Calculated properties

1. SrCaAl2Si2N6 (space group P1): r²SCAN formation enthalpy -1.49 eV/atom
2. WMo₃Se₄S₄ (space group P3m1, No. 156): r2SCAN+rVV10 formation enthalpy -0.84 eV/atom